## MgAgSn (space group I4/mmm, No. 139)
r²SCAN results
mean atoms-in-molecules (AIM) charge on Mg: 1.54 e
mean atoms-in-molecules (AIM) charge on Ag: -0.90 e
mean atoms-in-molecules (AIM) charge on Sn: -0.64 e

## C11H20N2O2 (space group Pc)
r²SCAN+rVV10 results
mean atoms-in-molecules (AIM) charge on C: 0.37 e
mean atoms-in-molecules (AIM) charge on H: 0.06 e
mean atoms-in-molecules (AIM) charge on O: -1.27 e
mean atoms-in-molecules (AIM) charge on N: -1.33 e

## PbHfSi2O7 (space group C2)
r²SCAN results
mean atoms-in-molecules (AIM) charge on Pb: 1.49 e
mean atoms-in-molecules (AIM) charge on Hf: 2.79 e
mean atoms-in-molecules (AIM) charge on Si: 3.32 e
mean atoms-in-molecules (AIM) charge on O: -1.56 e

## HfTi<sub>2</sub>NiPd<sub>3</sub>As<sub>4</sub> (space group Pm, No. 6)
r²SCAN results
mean atoms-in-molecules (AIM) charge on Hf: 1.79 e
mean atoms-in-molecules (AIM) charge on Ti: 1.45 e
mean atoms-in-molecules (AIM) charge on Ni: -0.13 e
mean atoms-in-molecules (AIM) charge on Pd: -0.46 e
mean atoms-in-molecules (AIM) charge on As: -0.79 e

## C<sub>12</sub>H<sub>32</sub>N<sub>2</sub>O<sub>9</sub> (space group C2, No. 5)
r²SCAN+rVV10 results
mean atoms-in-molecules (AIM) charge on C: 0.34 e
mean atoms-in-molecules (AIM) charge on H: 0.22 e
mean atoms-in-molecules (AIM) charge on O: -1.00 e
mean atoms-in-molecules (AIM) charge on N: -1.15 e

## Ag<sub>4</sub>Ga (space group Fdd2, No. 43)
r²SCAN results
mean atoms-in-molecules (AIM) charge on Ag: -0.07 e
mean atoms-in-molecules (AIM) charge on Ga: 0.29 e

## indium triphosphide (space group R-3m, No. 166)
r²SCAN results
mean atoms-in-molecules (AIM) charge on In: 1.00 e
mean atoms-in-molecules (AIM) charge on P: -0.33 e

## BaMg<sub>9</sub>Au<sub>2</sub> (space group I4<sub>1</sub>/amd, No. 141)
r²SCAN results
mean atoms-in-molecules (AIM) charge on Ba: 1.09 e
mean atoms-in-molecules (AIM) charge on Mg: 0.88 e
mean atoms-in-molecules (AIM) charge on Au: -4.49 e